A vacancy on the S sublattice (VS) in wurtzite-stannite HgCu₂GeS₄ (Wyck. 2a, frac. coords. 0 0.34 0.09) was studied in HSE06, where its ε(0/-) − E_v equals 1.15 eV and its E_c − ε(0/-) equals 0.03 eV.

Within r²SCAN+rVV10 with HSE06 band edges, a vacancy on the S sublattice (VS) in As₂SeS₂ in P2₁/c, monoclinic (at (0.37, 0.63, 0.38) on a 4e lattice site) (remark: further charges may be stable) is found to have an ε(2+/0) − E_v of 0.44 eV and an E_c − ε(2+/0) of 1.35 eV.

Y on Hf's site next to Zr on Hf's site in HfO2 in Pca21 was studied in PBE0, where its ε(+/0) − E_v equals 0.85 eV and its ε(0/-) − E_v equals 0.95 eV.

A vacancy on the Mg sublattice (VMg) in clinoenstatite-type magnesium metagermanate (at (0, 0.73, 0.25) on a 4e lattice site) was studied in HSE06, where its ε(0/-) − E_v equals 1.13 eV, its E_c − ε(0/-) equals 3.46 eV, its ε(-/2-) − E_v equals 1.56 eV and its E_c − ε(-/2-) equals 3.03 eV.

Within r²SCAN with HSE06 band edges, a N dopant on an O site (NO) in bismuth scandium oxide (BiScO₃) in R3c, rhombohedral (remark: further charges may be stable) is found to have an ε(3+/0) − E_v of 1.22 eV, an E_c − ε(3+/0) of 3.07 eV, an ε(0/-) − E_v of 1.35 eV and an E_c − ε(0/-) of 2.94 eV.

Within r2SCAN, an Y–Si defect pair (YHf–SiHf) in hafnon (hafnium(IV) silicate) (remark: the host may rearrange around Si_Hf–Y_Hf(+1)) is found to have an ε(+/0) − E_v of -0.01 eV.

Within r²SCAN with HSE06 band edges, a vacancy on the F sublattice (VF) in thorium nitride fluoride (ThNF) in R3̄m, rhombohedral is found to have an ε(+/0) − E_v of 2.01 eV, an E_c − ε(+/0) of 1.27 eV, an ε(0/-) − E_v of 2.88 eV and an E_c − ε(0/-) of 0.41 eV.

A Zr dopant on a Dy site (ZrDy) in hexagonal dysprosium sesquioxide was studied in HSE06 (remark: 4f levels left out), where its ε(+/0) − E_v equals 5.08 eV, its E_c − ε(+/0) equals 0.67 eV, its ε(0/-) − E_v equals 5.18 eV and its E_c − ε(0/-) equals 0.57 eV.